Calculated properties

DFT (PBEsol) gives trigonal Ga₄NAs₃ (P3m1) a D(E) averaged from about 0.2 eV below to about 0.2 eV above EF of 0.081 states/eV per atom.
DFT (PBEsol) predicts that tetragonal TiW₄Ru₅ (P4/mmm) (+2.4% biaxial strain in the (001) plane) has a D(E) averaged from about 0.2 eV below to about 0.2 eV above EF of 0.878 states/eV per atom and an average in-plane stress (tensile positive) of 9.453 GPa.